r2SCAN+rVV10 predicts that chalcopyrite LiInTe2 (I-42d) has a net moment of 0.00 μB per atom.
r2SCAN gives BCo2Ta (P21/c) a largest atomic moment of 1.21 μB, a magnetisation of 0.00 T, a size of the spin polarisation at Fermi level of 0.00 % and a lead of parallel spins over the best other order of -28 meV per magnetic atom.
r2SCAN predicts that H8Mg3Rb2 (R-3m) has a net moment of 0.00 μB per atom.
r2SCAN+U predicts that Ba2CuGe2O7 (P-421m) has a gain of a spin spiral over the lowest collinear order of 0.0 meV per magnetic atom, an angle from collinear of the spiral's nearest spins that turn of 0.00 ° and a twist of the spin spiral of 0 ° per nm.
r2SCAN predicts that the (101) surface of Ga2SiS (I-42d) has a surface energy of 0.83 J/m².
r2SCAN predicts that anti-Ruddlesden-Popper Ba4OSb2 has a calculated least direct gap of 0.97 eV.
r2SCAN gives BLiSi (F-43m) a density of 2.45 g/cm³, an energy above competing phases of 38 meV/atom and a cohesive energy of 4.32 eV/atom.
r2SCAN gives C2N4Ti9 (P-3c1) a net moment of 0.00 μB per atom.